Simulation summary

We ran DFT (r2SCAN) on cubic AgCu$_4$Mg (space group F$\bar{4}$3m) and found that its density of states at the Fermi level is 0.32 per eV per atom. We ran DFT (r2SCAN) on orthorhombic Ca$_4$Pd (space group Ibam) and found that its ⟨V$_{Bader}$⟩(Ca) is 28.0 Å3 and its ⟨V$_{Bader}$⟩(Pd) is 57.0 Å3. We ran r2SCAN+U on rhombohedral Ce$_3$O$_6$V (space group R$\bar{3}$) and found that its saturation magnetization is 0.39 T and its DOS spin polarization at E$_F$ is 100 %. We ran r2SCAN + SOC on tetragonal Rh$_8$Zn (space group I4/mmm) and found that its magnetocrystalline anisotropy K is 2.14 MJ/m³, its MCA energy is 0.21 meV per magnetic atom, its anisotropy field B$_a$ is 16 T, its magnetic hardness parameter is 5.02, its theoretical maximum energy product is 21 kJ/m³ and its μ₀M_spin is 0.33 T. We ran DFT (r2SCAN) on tetragonal CuZnZr$_2$ (space group P4/mmm) and found that its interband ε$_2$ averaged over 800–2500 nm is 32. We ran hybrid DFT (HSE06) on trigonal MoS$_4$Ta$_2$Te$_2$ (space group P3m1) and found that its largest magnitude of the magnetisation integrated over one Ta-centred atomic sphere is 0.37 μ_B. When LiAc(CN2)2 (space group P21/m) is calculated with DFT (r2SCAN), the hole effective mass at 6° from the a* axis is 1.3 mₑ, the hole eff. mass (b direction) is 3.3 mₑ and the m$_h$ at 6° to [001] is 3.8 mₑ. We ran r2SCAN+rVV10 on monoclinic Ba$_2$O$_2$Sb$_2$Se$_3$ (space group C2/m) and found that its hole effective mass at 10° from the a* axis is 0.29 mₑ, its hole eff. mass (b direction) is 0.62 mₑ and its m$_h$ at 10° to [001] is 1.6 mₑ. When rhombohedral BaRh (space group R$\bar{3}$m) is calculated with r2SCAN+rVV10, the Ba 5d partial density of states at the Fermi level per eV per Ba atom is 0.50 and the Rh 4d partial density of states at the Fermi level per eV per Rh atom is 1.42. When orthorhombic C$_3$H$_{10}$Cd$_2$N$_2$Se$_2$ (space group Cmc2$_1$) is calculated with hybrid DFT (HSE06), the calculated smallest direct gap is 3.40 eV and the calculated energy gap including spin-orbit interaction is 3.30 eV. We ran DFT (r2SCAN) on tetragonal AuFeHf$_2$ (space group P4/mmm) and found that its density of states at the Fermi level is 0.60 per eV per atom. We ran DFT (r2SCAN) on ZrFeAl2 (space group P21/m) and found that its Zr 4d partial density of states at the Fermi level per eV per Zr atom is 0.42, its Fe 3d partial density of states at the Fermi level per eV per Fe atom is 0.61 and its Al 3p partial density of states at the Fermi level per eV per Al atom is 0.10. We ran DFT (r2SCAN) on tetragonal Ga$_5$LaRu (space group P4/mmm) and found that its occupation n_5d per La atom is 2.6, its La 5d-band center vs. E$_F$ (occupied states) is -2.55 eV, its occupation n_4f per La atom is 0.2, its La 4f-band center vs. E$_F$ (occupied states) is -1.49 eV, its occupation n_4d per Ru atom is 7.5 and its Ru 4d-band center vs. E$_F$ (occupied states) is -2.21 eV. We ran r2SCAN shifted to the HSE06 gap on fergusonite LuO$_4$Ta (space group C2/c) and found that its index of refraction along b at a wavelength of 589 nm is 2.07, its refractive index at 589 nm in a direction 53° from the a axis is 2.07 and its n (λ = 589 nm, E at 12° to c) is 2.17. When tetragonal InLa$_3$ (space group I4/mmm) is calculated with DFT (r2SCAN), the occupation n_5p per In atom is 2.1 and the In 5p-band center vs. E$_F$ (occupied states) is -1.32 eV. We ran r2SCAN + SOC on rhombohedral K$_7$O$_{24}$S$_6$Ta (space group R$\bar{3}$) and found that its SOC-induced valence-band spin splitting is 0.00 meV, its valence-band linear Rashba/Dresselhaus spin-splitting coefficient is 0.00 eV Å, its spin-orbit-induced spin splitting in the conduction band is 0.00 meV and its conduction-band spin-splitting coefficient α is 0.00 eV Å.